## monoclinic BaPd₂Pb₂ in C2/m
r2SCAN meta-GGA results
crystal density: 9.40 g/cm^3
formation energy with respect to competing phases: -61 meV atom⁻¹
atomization energy per atom: 3.78 eV atom⁻¹
total density of states (TDOS) at EF: 0.46 per eV per atom

## GaCrSe3 in P-3m1
r2SCAN+rVV10 fit to orders, Monte Carlo results
Curie temperature from exchange parameters fitted to energies of magnetic configurations: 284 K